Computed values

| crystal | case | functional | remark | result |
|---|---|---|---|---|
| VCl4 + HI → VCl3I + HCl (gas-phase protonolysis) | - | PBE0-D3(BJ)//ωB97X-D3(BJ) | the same calculation in ωB97M-V missed its lab check on transition metals' reaction enthalpies | Δ_rH(298 K) -1.1 kJ/mol |
| gas-phase protolysis Ni(tmeda)Cl2 + CH3CH(CH3)OH → Ni(CH3CH(CH3)O)(tmeda)Cl + HCl | tmeda: tetramethylethylenediamine | PW6B95-D3(BJ)//ωB97X-D3(BJ) | the same calculation in ωB97M-V missed its lab check on transition metals' reaction enthalpies | Δ_rH(298 K) 95.1 kJ/mol |
| RhF6 + PH3 → Rh(PH2)F5 + HF (gas-phase protonolysis) | - | PBE0-D3(BJ)//ωB97X-D3(BJ) | the same calculation in ωB97M-V missed its lab check on transition metals' reaction enthalpies; a species has a lower, rearranged form; a species is a high-lying quartet, not what would really form | Δ_rH(298 K) -181.7 kJ/mol |
| Ta(NH2)Cl4 + NH3 → Ta(NH2)2Cl3 + HCl (gas-phase protonolysis) | - | r2SCAN-D4//ωB97X-D3(BJ) | the same calculation in ωB97M-V missed its lab check on transition metals' reaction enthalpies | Δ_rH(298 K) 48.1 kJ/mol |
| gas-phase ligand-exchange reaction RhH(CO)4 + In(CH3)3 → Rh(CH3)(CO)4 + InH(CH3)2 | - | CCSD(T)//ωB97X-D3(BJ) | not checked against measurements | Δ_rH(298 K) 51.0 kJ/mol |
| Ru(OH)Cl(CO)3 + H2O → Ru(OH)2(CO)3 + HCl (gas-phase protonolysis) | - | PBE0-D3(BJ)//ωB97X-D3(BJ) | the same calculation in ωB97M-V missed its lab check on transition metals' reaction enthalpies | Δ_rH(298 K) 89.2 kJ/mol |
| gas-phase protolysis Sc(MeCp)3 + CH3OH → Sc(CH3O)(MeCp)2 + MeCpH | MeCpH: 1-methylcyclopentadiene | PBE0-D3(BJ)//ωB97X-D3(BJ) | the same calculation in ωB97M-V missed its lab check on transition metals' reaction enthalpies | Δ_rH(298 K) -46.6 kJ/mol |
| gas-phase conversion of Ti(CH3)Cl3 to Ti(SiCl3)(CH3)Cl2 via silylation by Si2Cl6 with release of SiCl4 | - | PBE0-D3(BJ)//ωB97X-D3(BJ) | not checked against measurements | Δ_rH(298 K) 89.1 kJ/mol |
| WH2Cl3 + H2 → WH3Cl2 + HCl (gas-phase protonolysis) | - | r2SCAN-D4//ωB97X-D3(BJ) | the same calculation in ωB97M-V missed its lab check on transition metals' reaction enthalpies; a structure keeps a stray imaginary mode; strong spin-orbit coupling is left out | Δ_rH(298 K) 103.6 kJ/mol |
| gas-phase protolysis Rh(acac)(cod) + HN(CH3)2 → Rh(N(CH3)2)(cod) + Hacac | Hacac: acetylacetone (enol), acac: acetylacetonate, cod: 1,5-cyclooctadiene | r2SCAN-D4//ωB97X-D3(BJ) | the same calculation in ωB97M-V missed its lab check on transition metals' reaction enthalpies | Δ_rH(298 K) 149.4 kJ/mol |
| gas-phase ligand-exchange reaction PtF6 + Al(CH3)2Cl → PtClF5 + Al(CH3)2F | - | CCSD(T)//ωB97X-D3(BJ) | not checked against measurements; strong spin-orbit coupling is left out | Δ_rH(298 K) -106.7 kJ/mol |
| gas-phase reaction Mo(CO)5 + Si(OH)3(Si(OH)3) → Mo(Si(OH)3)2(CO)5 | second reactant: a molecular model of an oxygen vacancy, which is an Si-Si bond; surface modeled: silica | PBE0-D3(BJ)//ωB97X-D3(BJ) | not checked against measurements | Δ_rH(298 K) -92.2 kJ/mol |
| bimolecular oxidative-addition reaction between IrH(PF3)3(g) and CH3OH(g) producing IrH2(CH3O)(PF3)3(g) | - | r2SCAN-D4//ωB97X-D3(BJ) | the same calculation in ωB97M-V missed its lab check on transition metals' reaction enthalpies; a species has a lower, rearranged form; strong spin-orbit coupling is left out; a species is a high-lying triplet, not what would really form | Δ_rH(298 K) 209.0 kJ/mol |
| the gas-phase ligand exchange Pt(MeCp)(CH3)3 + GeH4 → PtH(MeCp)(CH3)2 + GeH3CH3 | - | ωB97M-V//ωB97X-D3(BJ) | not checked against measurements | Δ_rH(298 K) -42.2 kJ/mol; reaction Gibbs free energy (T = 100 °C, p = 1 bar) -50.5 kJ/mol; reaction Gibbs free energy (T = 200 °C, p = 1 bar) -53.1 kJ/mol; reaction Gibbs free energy (T = 300 °C, p = 1 bar) -55.9 kJ/mol; reaction Gibbs free energy (T = 400 °C, p = 1 bar) -58.6 kJ/mol |
| the gas-phase ligand exchange CrO2Cl2 + AlH(CH3)2 → CrH(O)2Cl + Al(CH3)2Cl | - | r2SCAN-D4//ωB97X-D3(BJ) | not checked against measurements; a species has a lower, rearranged form | Δ_rH(298 K) -66.4 kJ/mol |
| gas-phase OA reaction Ir(C2H4)(acac) + CH4 ⟶ IrH(C2H4)(acac)(CH3) | acac: acetylacetonate | r2SCAN-D4//ωB97X-D3(BJ) | the same calculation in ωB97M-V missed its lab check on transition metals' reaction enthalpies | Δ_rH(298 K) -105.3 kJ/mol |